DFT results

Crystal, Symmetry, System, Method, Result, experimental value
TlNi2Fe6LaSb24, R-3, temperature: 300, r2SCAN, "max. principal κ_L (300 K, BTE, r2SCAN) 2.62 W m-1 K-1; isotopically pure average lattice thermal conductivity at 300 K (r2SCAN, BTE) 2.43 W m-1 K-1; fractional four-phonon contribution to the inverse lifetime of heat-carrying phonons at 300 K from Boltzmann transport theory at the r2SCAN level 8.9 %; phonon MFP at 50% of cumulative κ_L at 300 K from the Boltzmann transport equation with r2SCAN 44.4 nm; r2SCAN-BTE κ_l ∥ a at 300 K 2.31 W m-1 K-1; BTE-calculated b-direction phonon thermal conductivity κ_ph at 300 K in r2SCAN 2.31 W m-1 K-1", -
Zn3GeP2Se2, P-4m2, -, r2SCAN+rVV10, calculated electronic band gap 0.81 eV, -
SnGeSi4, R-3m, -, HSE06, calculated direct gap E_g^dir 0.70 eV, -
perovskite CdVO3, Pnma, -, r2SCAN+U, bulk elastic modulus 200 GPa, -
Ba3Pd2S, P63/mmc, -, r2SCAN, calculated direct gap E_g^dir 0.57 eV, -
Mg3Li2Rb2H2F8, I4/mmm, -, r2SCAN+rVV10, density 3.45 g/cc; energy of cohesion 4.19 eV/atom, -
AlB2-type ZrB2, P6/mmm, -, r2SCAN, density 6.08 g/cc; ΔE vs. competing phases -280 meV atom⁻¹; total DOS at the Fermi energy 0.09 per eV per atom, density 6.1 g/cm³ (pore-free)
Al2SiO4F2, P4_2/mnm, -, r2SCAN, formation energy from the elements -3.21 eV/atom, "Al2SiO4F2 (topaz, Pnma): formation enthalpy -3084.5 kJ/mol, or -3.5521 eV/atom (298.15 K)"
MgB2Se4, I-4, "bands: hse06, direction: fastest, kelvin: 300, field: 100, length: 50", ensemble Monte Carlo (on r2SCAN's valleys corrected by HSE06), "electron v_d,max 0.88 10⁷ cm/s; electric field to reach 90% of the maximum electron drift velocity 160 kV/cm; electron drift velocity reduction from E_peak to 2E_peak 18 %; electron drift velocity at 100 kV/cm 0.60 10⁷ cm/s; mean electron energy ⟨E⟩ (F = 100 kV/cm) 0.060 eV; electron v_avg from x = 0 to 50 nm under an applied field of 100 kV/cm 0.58 10⁷ cm/s", -
CuAlTeS, Cc, -, HSE06, calculated direct gap E_g^dir 2.49 eV, -
AlBSe3, Cc, -, r2SCAN+D4, formation energy from the elements -0.50 eV/atom, -
Hg3GeTe5, C222_1, -, r2SCAN+rVV10, bulk elastic modulus 31 GPa, -